Simulation summary

r²SCAN predicts that Al<sub>3</sub>NaP<sub>2</sub>Se<sub>2</sub> [No. 115] (temperature: 300, doping: 20) has an inertial (conductivity) effective mass at room temperature with 10²⁰ electrons/cm³ of 0.47 m_e, a N<sub>v</sub>*K* for electrons (n = 10²⁰ cm⁻³, T = 300 K) of 1.1, a peak thermoelectric power factor (PF) for electrons along the most favorable axis at room temperature with a constant relaxation time of 10 fs of 6.6 μW/(cm K²), an inertial (conductivity) effective mass at room temperature with 10²⁰ holes/cm³ of 1.47 m_e, a N<sub>v</sub>*K* for holes (p = 10²⁰ cm⁻³, T = 300 K) of 8.9 and a best-axis power factor S²σ at optimal hole doping at room temperature for a relaxation time of 10 fs of 53.4 μW/(cm K²). r²SCAN predicts that Pb<sub>3</sub>TeO<sub>6</sub> [No. 12] has a net spin moment of 0.00 μB/atom. r²SCAN predicts that PbRhZr [No. 216] has an enthalpy of formation of -0.55 eV/atom. PBE gives YAgTe<sub>2</sub> [No. 113] a mean atomic volume of 30.0 Å³/atom. r²SCAN predicts that Ga<sub>2</sub>Co<sub>3</sub>Ge<sub>2</sub> [No. 160] has a net spin moment of 0.00 μB/atom. r²SCAN+rVV10 gives AsCl<sub>7</sub> [No. 11] a net spin moment of 0.00 μB/atom. derived from the RPA on formation and cohesion (on PBEsol's orbitals) predicts that L12 LaPb3 [Pm-3m] has a compound E<sub>f</sub> per Pb atom (RPA) of -0.66 eV. r²SCAN+U predicts that VFeLa<sub>2</sub>O<sub>6</sub> [No. 2] (remark: the magnetic order is undecided) has a net spin moment of 0.00 μB/atom. r²SCAN+rVV10 gives InSiSe<sub>3</sub> [No. 162] a net spin moment of 0.00 μB/atom. HSE06 predicts that Mg<sub>3</sub>PoSe<sub>2</sub> [No. 9] has a theoretical bandgap of 2.35 eV. r²SCAN predicts that LiCuBF<sub>6</sub> [No. 12] (remark: the magnetic order is undecided) has a net spin moment of 0.11 μB/atom. PBE0 gives TlAuNa [No. 63] a mass per unit volume of 9.98 g/cm^3. r²SCAN+rVV10 gives Cu<sub>2</sub>Bi<sub>2</sub>O<sub>5</sub>Br [No. 123] a net spin moment of 0.00 μB/atom. r²SCAN predicts that RhRuRe [No. 63] has a shear modulus G of 197 GPa and a Young's modulus of 497 GPa. an independent-particle absorption spectrum (r²SCAN, shifted to HSE06's gap) gives thortveitite-type indium disilicate (gap: HSE06, wavelength: 589, thickness: 500) a theoretical absorption onset offset E<sub>onset</sub> − E<sub>g</sub> of 0.21 eV, a polarization anisotropy of the absorption onset of 0.75 eV, an absorption coefficient at 589 nm of 0.00 per μm, a theoretical maximum solar cell efficiency for a film 500 nm thick of 0.0 %, a refractive index at a wavelength of 589 nm of 1.76 and a birefringence Δn at 589 nm of 0.069. rVV10 gives ICl7 [P1] a net spin moment of 0.00 μB/atom.